Calculated properties

bixbyite In2O3 in Ia-3, S on O's site, charge +1, spin 1/2, about C1 symmetry, nucleus: In with 6 O at 2.16 to 2.23 Å, 3.5 Å from the atom with the most spin by PBEsol on HSE06 geometries (remark: this charge is never the stable one) -> quadrupole coupling eQVzz/h of ¹¹⁵In 159 MHz, net spin on the atom (in its Voronoi cell) -0.003 electrons